Calculated properties

| Formula | Symmetry | System | Theory | Remark | Result |
|---|---|---|---|---|---|
| trigonal scandium indium gallium nitride Sc3In2GaN6 | P3m1, trigonal | - | PET-MAD-S 1.6 (machine-learned potential) | - | mean atomic volume 14.3 Å^3/atom |
| rhombohedral Cs | R-3m, rhombohedral | - | TM | - | electronic density of states near the Fermi level (within about 0.2 eV) 1.318 states/eV per atom; ⟨v_F⟩ 5.225 10⁵ m/s; Drude plasma energy ħω_p averaged over directions 3.009 eV; intraband plasma energy for polarisation parallel to the basal plane 3.003 eV; Drude plasma energy ħω_p along the c axis 3.022 eV; ⟨ρλ⟩ (orientational average) 29.14 10⁻¹⁶ Ω m² |
| monoclinic cesium lithium magnesium telluride CsLiMgTe2 | C2/m, monoclinic | - | r²SCAN | without LO-TO splitting | maximum zone-center phonon frequency (no LO-TO splitting) 328 cm⁻¹ |
| orthorhombic titanium molybdenum palladium germanide Ti2MoPd3Ge3 | Amm2, orthorhombic | - | r²SCAN | - | mean atomic volume 15.4 Å^3/atom |
| Be6S5O | P31m | - | r²SCAN+D3(BJ) | - | mean atomic volume 12.7 Å^3/atom |
| rhombohedral mercury titanium oxide HgTiO3 | R-3, rhombohedral | - | CAM-B3LYP | - | mean atomic volume 12.3 Å^3/atom |
| tetragonal strontium calcium tungsten oxide SrCaW2O8 | I-4, tetragonal | - | B3LYP | doubtful: it includes the strain energy of another functional's geometry | alloy formation enthalpy from the I41/a parent compounds SrWO4 and CaWO4 7.871 meV atom⁻¹ |
| monoclinic Sc3Cd3Sb3SeS2 | Cm, monoclinic | - | GGA-PBEsol | doubtful | hole conductivity effective mass (directional harmonic mean) 1.175 m0 |
| hexagonal V2Se3Te | P-6m2, hexagonal | - | rVV10 | - | K_0 39 GPa |
| monoclinic SiCO2Cl | C2/m, monoclinic | - | HSE | - | calculated minimum direct band gap 2.526 eV |
| Na2ZnCl4 | Cmmm | - | r²SCAN | - | ΔH_f -1.77 eV/atom |
| rhombohedral Pb3SnSe3Te | R3m, rhombohedral | - | GGA-PBEsol | - | m_e* 0.45 m0 |
| tetragonal indium aluminum phosphide InAlP2 | I-42d, tetragonal | (001) in-plane biaxial strain of -3% | LAK | - | mean atomic volume 22.8 Å^3/atom |
| rhombohedral La-Zr compound La4Zr | R-3m, rhombohedral | pressure: 2 GPa | r²SCAN | - | unit-cell parameter a 3.513 angstrom; c-axis lattice parameter 43.51 angstrom; calculated density 6.929 g/cc; mean nearest-neighbour distance 3.428 angstrom; ⟨d⟩ from the Zr site to its 12 NNs 3.442 angstrom |
| orthorhombic vanadium gallium carbide V6Ga2C | Immm, orthorhombic | - | GGA-PBEsol | - | calculated density 6.751 g/cc; mean nearest-neighbour distance 2.139 angstrom; c-axis lattice parameter 6.868 angstrom; ⟨d⟩ from the Ga site to its 12 NNs 2.726 angstrom |
| trigonal Sr2SI2 | P-3m1, trigonal | - | r²SCAN+D3(BJ) | - | mean atomic volume 37.1 Å^3/atom |
| Cd3Se2Te | C222 | - | Stillinger-Weber (force field) | - | mean atomic volume 29.7 Å^3/atom |
| trigonal GeBi4STe6 | P-3m1, trigonal | - | BEEF-vdW | - | ΔH_f -0.24 eV/atom |
| tetragonal sodium aluminum telluride NaAlTe2 | P-4m2, tetragonal | - | mTASK | doubtful | hole conductivity effective mass (directional harmonic mean) 1.038 m0 |
| tetragonal Ru-Rh-Sn compound Ru3RhSn8 | P422, tetragonal | - | TM | - | electronic density of states near the Fermi level (within about 0.4 eV) 0.570 states/eV per atom; alloy formation enthalpy from the I4/mcm parent compounds RuSn2 and RhSn2 -3.237 meV atom⁻¹ |
| RuRh4Ga5 | P4/mmm | - | GGA-PBEsol | - | electronic density of states near the Fermi level (within about 0.2 eV) 0.276 states/eV per atom; G_H 88.60 GPa; aggregate Young's modulus Y (VRH) 233.7 GPa; elastic stiffness coefficient c11 327.4 GPa; elastic stiffness coefficient c12 162.8 GPa; elastic stiffness coefficient c13 154.1 GPa |
| hexagonal Co-Ir compound Co3Ir | P-6m2, hexagonal | - | r²SCAN | - | mean atomic volume 11.9 Å^3/atom |
| monoclinic In4Te3S | Pm, monoclinic | - | AM05 | doubtful: it includes the strain energy of another functional's geometry | ΔH_f -0.29 eV/atom |
| orthorhombic Al2In2As3P | Amm2, orthorhombic | - | r²SCAN | - | ΔH_f -0.51 eV/atom |
| Mo2WSe6 | Cm | at 1.5 GPa | r²SCAN+D3(BJ) | without LO-TO splitting | maximum zone-center phonon frequency (no LO-TO splitting) 349 cm⁻¹ |
| tetragonal Mg-La-Ag compound Mg4LaAg | P4/mmm, tetragonal | - | r²SCAN+rVV10 | doubtful | electronic density of states near the Fermi level (within about 0.2 eV) 0.500 states/eV per atom |
| cubic Li-Hf-Ir-Sn compound LiHfIrSn | F-43m, cubic | - | r²SCAN | - | mean atomic volume 16.5 Å^3/atom |
| trigonal Sn4Ge7Si | P3m1, trigonal | (0001) in-plane biaxial strain of -3% | r²SCAN | - | mean atomic volume 25.2 Å^3/atom |
| monoclinic Ga2CuAgTe3S | Cm, monoclinic | (001) in-plane biaxial strain of -1.5% | HISS | - | calculated minimum direct band gap 1.075 eV; E_strain 2.855 meV atom⁻¹; average in-plane stress (σ_xx + σ_yy)/2 (tensile > 0) -1.172 GPa |
| rhombohedral sodium mercury fluoride Na3HgF6 | R3, rhombohedral | pressure: 8 GPa | r²SCAN | without LO-TO splitting | maximum zone-center phonon frequency (no LO-TO splitting) 458 cm⁻¹ |
| Sn3C5 | P-43m | - | r²SCAN | - | ΔH_f 1.16 eV/atom |
| rhombohedral Zn2Cd3S4Se | R3m, rhombohedral | under uniaxial strain of -1.5% in the [11-20] direction | Stillinger-Weber (force field) | - | E_strain 1.708 meV atom⁻¹; axial stress under uniaxial loading (tensile positive) -1.558 GPa |